## β-Ga2O3 (C2/m), interstitial C, charge +2, atom: Ga with 3 O at 1.81 to 1.85 Å and 1 C at 1.96 Å, 2.0 Å from the defect
HSE06 ΔSCF on r²SCAN geometries results
remark: such values missed their lab check, which had only other elements
core-level Ga 2p binding-energy shift (relative to the same site in the perfect crystal): 0.70 eV
core-level Ga 2p binding-energy shift (relative to the mean over Ga's sites in the perfect crystal): 0.74 eV

## slab of GaN with Si3N4-covered polar faces, Ga atom (bonded to 1 H at 1.60 Å and 3 N at 1.95 to 1.96 Å; 2.3 Å from the defect's centre; 0.7 Å into the GaN from the interface at the Ga face (0001) of GaN) at an N vacancy (charge -1; 1.5 Å into the amorphous Si3N4 from the interface at the Ga face (0001) of GaN) in a stack
r²SCAN ΔSCF on HSE06 geometries results
remark: atoms' shifts narrowly missed their lab check; one small model of the interface; a bond of the stack has broken
core-level Ga 2p binding-energy shift (relative to the mean line inside the GaN without the defect): -0.47 eV

## a-InGaO (In:Ga = 2:1), Ga atom (neighbours O at 1.82, 1.83, 1.86 and 1.90 Å; nearest metal Ga at 3.12 Å), quenched, defect-free, sample ID 1
r²SCAN ΔSCF results
remark: not checked against measurements; a learned potential made the glass
core-level Ga 2p binding-energy shift (relative to its element's mean in the defect-free film): 0.24 eV

## low-density amorphous structure of InGaZnO4 at 5.24 grams per cubic centimetre, Ga atom (with a share of the trapped electrons; neighbours O at 1.90, 1.91 and 2.06 Å; nearest metal Zn at 2.42 Å; 3.3 Å from the defect) at interstitial H (charge -1; as a hydroxyl; nearest metals Ga at 2.5 Å, Ga at 2.7 Å, In at 2.7 Å, Ga at 3.3 Å and Zn at 3.3 Å)
HSE06 ΔSCF on r²SCAN geometries results
remark: not checked against measurements; a learned potential made the glass; metals trap two of the electrons, and in HSE06 such forms are almost never as stable as charge +1; includes a lasting rearrangement of the glass; without the cell's charged background, about 0.2 eV higher per unit of positive charge
core-level Ga 2p binding-energy shift (relative to its element's mean in the defect-free film): -0.37 eV

## amorphous indium gallium zinc oxide with an atomic ratio of In:Ga:Zn = 2:1:1, Ga atom (neighbours O at 1.83, 1.85, 1.87 and 1.88 Å; nearest metal In at 2.95 Å), quenched, defect-free, sample ID 3
LAK ΔSCF on r²SCAN geometries results
remark: not checked against measurements; a learned potential made the glass
core-level Ga 2p binding-energy shift (relative to its element's mean in the defect-free film): 0.44 eV

## amorphous Ga-Zn oxide (Ga:Zn = 1:1), Ga atom (with a share of the trapped electrons; neighbours O at 1.84, 1.85 and 1.98 Å; nearest metal Ga at 2.51 Å; 1.45 Å from the defect) at an O vacancy (charge 0; the missing O was bonded to 2 Ga and 2 Zn; nearest metals Ga at 1.4 Å, Ga at 1.6 Å, Zn at 2.3 Å, Zn at 2.8 Å and Zn at 2.9 Å)
LAK ΔSCF on r²SCAN geometries results
remark: not checked against measurements; a learned potential made the glass
core-level Ga 2p binding-energy shift (relative to its element's mean in the defect-free film): -0.13 eV

## amorphous indium gallium zinc oxide with an atomic ratio of In:Ga:Zn = 3:1:2, Ga atom (with a share of the trapped electrons; neighbours O at 1.82, 1.94 and 1.96 Å; nearest metal Zn at 2.42 Å; 1.76 Å from the defect) at an O vacancy (charge 0; the missing O was bonded to 1 In, 1 Ga and 2 Zn; nearest metals Ga at 1.8 Å, Zn at 1.9 Å, Zn at 2.4 Å, In at 2.5 Å and In at 3.4 Å)
LAK ΔSCF on r²SCAN geometries results
remark: not checked against measurements; a learned potential made the glass
core-level Ga 2p binding-energy shift (relative to its element's mean in the defect-free film): -0.58 eV

## amorphous SiO2 on amorphous InGaZnO4, Ga atom (bonded to 4 O at 1.81 to 1.93 Å; 3.2 Å from the defect's centre; 3.6 Å into the amorphous InGaZnO4 from the interface) at an O vacancy (charge +2; 1.3 Å into the amorphous InGaZnO4 from the interface) in a stack
r²SCAN ΔSCF on HSE06 geometries results
remark: atoms' shifts narrowly missed their lab check; one small model of the interface; includes a wider rearrangement of the stack; atoms move off their sites
core-level Ga 2p binding-energy shift (relative to the same atom without the defect): 0.60 eV